Calculated properties

- Ge3Te4 in R-3m: r2SCAN meta-GGA energy of the cheapest swap of two unlike atoms 0.72 eV
- Cu3In2GaSe6 in C2, V on Cu's site: the study of a defect (r²SCAN, along one configuration coordinate) width of the defect's emission band at half its height, at 300 K 0.25 eV, defect's Huang-Rhys factor 11.7
- Al₂ZnS₄ in #82: DD-RSH-CAM with spin-orbit coupling calculated excess of the least direct gap over the band gap by DD-RSH-CAM 0.03 eV
- Hg3Cd8RuTe12 in P1, (011) surface: r²SCAN+rVV10 surface energy 0.44 J/m2